Calculated properties

compound	symmetry	case	theory	result
HfGaAl	P4/nmm	(001) surface, 20.9 Å film	optB88-vdW	density of electronic states g(E) within roughly 0.2 eV on either side of the Fermi level 0.487 states/eV per atom
Cu3PSe4	I-42m	-	PBEsol	calculated energy gap between occupied and unoccupied states 0.000 eV
Ca2Pd2Cu(100) surface	Fdd2	9.6 Å slab	r2SCAN	density of electronic states g(E) within roughly 0.2 eV on either side of the Fermi level 0.346 states/eV per atom
YZrAs	I4/mmm	-	HISS	calculated bandgap energy 0.00 eV
CsVS2O8	P-3	neutral vanadium on the S site, supercell of 36 atoms	HISS	calculated energy gap between occupied and unoccupied states 0.775 eV; total magnetization of the cell 5 μ_B; largest single-site spin moment (m_max) 1.343 μ_B
Sc2NiAg	P4/mmm	-	PBEsol+DMFT	largest long-lived d-shell local moment in the paramagnetic state 0.064 μ_B; largest unscreened (instantaneous) d-shell local moment 1.031 μ_B; quasiparticle mass enhancement 1.088
Rb3Li2I5(010) surface	Immm	6.1 Å slab	PBEsol	specific surface energy 0.10 J/m^2
La8AsSe4S3	R-3m	neutral La vacancy (V(La)) (next to 3 S and 3 Se), supercell of 32 atoms	r2SCAN	density of electronic states g(E) within roughly 0.4 eV on either side of the Fermi level 0.476 states/eV per atom
Sc4IrCoNi2(11-20) surface	R-3m	4.4 Å slab	GAM	work function Φ 3.23 eV
Hf3ZrS8	R-3m	-	HSE06+D3	calculated bandgap energy 1.80 eV
ScPd4Au3	I4/mmm	-	SevenNet-0 (machine-learned potential)	arithmetic mean of the Voigt and Reuss shear moduli 31.01 GPa; VRH Young's modulus 86.85 GPa; elastic modulus C11 179.4 GPa; elastic modulus C12 117.9 GPa; elastic modulus C13 136.9 GPa; elastic modulus C33 164.2 GPa
La3Fe2B2N3	I4/mmm	(100) surface, 7.3 Å film	r2SCAN+rVV10	specific surface energy 1.71 J/m^2
MgScAu2	-	slab model of the (110) surface, thickness ~9 Å, Ag replacing the outermost Au atoms	mBEEF	work function Φ 3.85 eV
LaCuSe2	P2_1/c	Cl on the Se site (Cl(Se)) (3-fold site), 1-in-16 replacement	PET-OMat-S (machine-learned potential)	ΔE_sub -0.45 eV
Cd2Hg3Zn2Te7	Cm	-	rMS-RPBEl	calculated energy gap between occupied and unoccupied states 0.000 eV
ScZrPSe	R3m	-	HSE06	calculated bandgap energy 0.00 eV